*SiH2(CH3)2 → *SiH(CH3)2 + *H over Ir(111) / harmonic transition-state theory on RPBE//rev-vdW-DF2 (remark: it probably has a faster way to split; no saddle, as the path falls straight to the products; a reactant or product has no intact minimum) / log10 of the backward rate constant in site⁻¹ s⁻¹ at 300 °C and unit coverages 3.6
Cu (No. 225), decohesion at a (111) layer of beryllium atoms substituting for copper, beryllium sheet concentration 4.52/nm², equivalent to 1 in every 4 primitive planar cells, neutral supercell, split at an interlayer distance of 2.06 Å / r2SCAN / normal traction Tn at rigid opening δ = 0.25 Å 19.3 GPa / normal traction Tn at rigid opening δ = 0.45 Å 23.1 GPa / normal traction Tn at rigid opening δ = 0.49 Å 23.2 GPa / normal traction Tn at rigid opening δ = 0.65 Å 22.2 GPa / normal traction Tn at rigid opening δ = 0.9 Å 18.5 GPa / normal traction Tn at rigid opening δ = 1.4 Å 10.9 GPa
Mo (Im-3m), step along [001] on the (110) surface, unreconstructed, one layer high, from the vicinal (320) surface with terraces 11.1 Å wide / PBEsol (remark: the same calculation in r2SCAN+rVV10 missed its lab check) / step formation energy E_step per unit cell along the step 679 meV / formation energy per unit length of step edge 217.1 meV/Å
clean (0001) facet of Co, reaction MoOCl4 → MoOCl3* + Cl*, surface cell area 0.84 nm² / r2SCAN+rVV10 (remark: not checked against measurements) / ΔE, separated reactants → adsorbed products, annealed surface -4.83 eV
otherwise clean Si(001)-(2×1) surface, reaction PH2* → PH* + H* (decomposition of an adsorbed fragment; the group's H moves to a surface Si atom that is two bonds from its site, and its P atom bonds to a surface Si atom that is two bonds from its site) at the two atoms of one dimer (Ge-PH2 and Ge-H), 2.36 nm² supercell / r2SCAN+rVV10 (remark: not checked against measurements; a bare dimer is flat rather than buckled in some state) / ΔE_rxn -0.46 eV / E_rxn to the product, at the best site located -0.69 eV
borophosphosilicate glass with three B and two P to 14 Si (modelled as Si28B6P4O75), one He atom, at one cell's lowest site, centred 3.08 Å from the nearest atom of the undisturbed glass, closest contact He to O 3.08 Å, at rest / r2SCAN+rVV10 (remark: the glass is a bond-switching model) / highest harmonic vibrational wavenumber of the guest in the rigid glass 100 cm^-1 / 2nd highest guest harmonic frequency in the frozen-host approximation 90 cm^-1
IrSi growth on Si-terminated IrSi(011) (unit cell with b < a < c) by thermal ALD with IrH(PF3)4 dosed first and SiH4 second, doses: 10 Pa for 2 s then 100 Pa for 10 s, with 5 s purges / a mean-field microkinetic model on r2SCAN+rVV10//rev-vdW-DF2 (worse than guessing on published processes) (remark: this model missed its lab check; growth from the precursor alone may be false; saturation is unsure, as dense layers rebuild the surface; no growth of IrSi; that may be false, as this functional puts deposition too far uphill) / net Ir atom uptake per ALD cycle at 100 °C 0.00 atoms/nm² / net Si atom uptake per ALD cycle at 100 °C 0.00 atoms/nm²
a-InGaZnO4 (cooling rate 270 K/ps), O atom (neighbours Ga at 1.86 Å (which has 5 O), Ga at 1.86 Å (3 O), Ga at 2.16 Å (5 O); 3.13 Å from the defect) at an O vacancy (charge 0; the missing O was bonded to 1 In and 2 Ga; nearest metals Ga at 1.4 Å, Ga at 1.5 Å, In at 2.3 Å, In at 3.3 Å and In at 3.7 Å) / r2SCAN (remark: such values missed their lab check; a learned potential made the glass; includes a lasting rearrangement of the glass) / NQCC C_Q for ¹⁷O 5.96 MHz / asymmetry parameter of the nuclear quadrupole interaction 0.57
gaseous InCl(OiPr), name: chloro(isopropoxo)indium / ωB97M-V//ωB97X-D3(BJ) / contribution of indium 5s atomic orbitals to the molecular orbital that loses an electron on vertical ionization 40 % / contribution of oxygen 2p atomic orbitals to the molecular orbital that loses an electron on vertical ionization 18 % / contribution of chlorine 3p atomic orbitals to the molecular orbital that loses an electron on vertical ionization 15 % / contribution of indium 5p atomic orbitals to the molecular orbital that loses an electron on vertical ionization 15 % / fraction of the orbital vacated by vertical ionization not spanned by the occupied free-atom shells 6 % / root-mean-square orbital radius r_rms of the electron removed by vertical ionization 2.1 Å
gaseous GeCl2(OMe), name: dichloro(methoxo)germanium / ωB97M-V//ωB97X-D3(BJ) (remark: not checked against measurements) / vertical ionization potential 9.20 eV / adiabatic ionization energy 8.02 eV / VEA 2.47 eV / EA_adiab 3.57 eV / vertical electron detachment energy of the anion 4.35 eV
Sc–Lu pair (neutral atoms, isolated), lowest electronic state found, classical scattering, repulsive part of the potential, vs. center-of-mass energy / scalar-relativistic r2SCAN (remark: not checked against measurements) / momentum-transfer cross section at 100 eV 4.09 Å² / momentum-transfer cross section at 300 eV 2.57 Å² / momentum-transfer cross section at 1000 eV 1.42 Å² / momentum-transfer cross section at 3000 eV 0.754 Å²
amorphous SiO2 with a methylated surface, used as a model of SiOCH, having 2.8 Si-CH3 and 1.4 OH per square nanometer, reaction O-H* + Mo(MeCp)(CO)2(NO) → O-Mo(CO)2(NO)* + MeCpH (Mo(MeCp)(CO)2(NO) = dicarbonyl(methylcyclopentadienyl)(nitrosyl)molybdenum), surface cell area 1.45 nm² / rev-vdW-DF2//r2SCAN+rVV10 (remark: r2SCAN+rVV10 missed its lab check on barriers; one patch of a glass that a learned potential made; the slab may have a lower form) / activation barrier from the adsorbed state 1.33 eV / ΔE‡ relative to the separated reactants 0.61 eV
gaseous WCl2Br, name: bromodichlorotungsten / binary-encounter-Bethe (BEB) theory on Hartree-Fock orbitals with an ωB97M-V threshold (remark: not checked against measurements; Hartree-Fock's electronic state may differ from DFT's) / total electron ionization cross section at 10 eV 0.143 Å² / total electron ionization cross section at 12 eV 0.429 Å² / total electron ionization cross section at 15 eV 2.01 Å² / total electron ionization cross section at 20 eV 5.74 Å² / total electron ionization cross section at 30 eV 10.3 Å² / total electron ionization cross section at 50 eV 13.7 Å²
gas-phase reaction GeMe → Ge + Me / PBE0-D3(BJ) / interatomic distance from germanium to the carbon atom of the leaving ligand in the reactant 1.985 Å / summed Wiberg-Mayer bond order to the departing ligand 1.01 / relaxed force constant of the bond that breaks 211 N/m / sum of Bader atomic charges over the leaving ligand in the reactant -0.43 e / electronic bond dissociation energy without fragment relaxation 297 kJ/mol
shorted metal-ferroelectric-metal structure of Pca2_1 Hf0.5Zr0.5O2(001) with Mo(110) as top and bottom electrodes, thickness 8 cation layers, ordered alloy, bcc-Mo strained to the film's in-plane lattice, single domain, abrupt interfaces, cubic fluorite as the polarization reference, top interface enriched by 1/2 O per outermost cation, polarization pointing down / r2SCAN+rVV10 (remark: not checked against measurements) / bulk-normalized out-of-plane polarization at the film's midplane 101 %
reactant complex of the gas-phase abstraction CuCl + SiCl3 → Cu + SiCl4, spin doublet / r2SCAN-D4//ωB97X-D3(BJ) (remark: not checked against measurements) / relative enthalpy ΔH at 298 K (isolated reactants taken as zero) -161.1 kJ/mol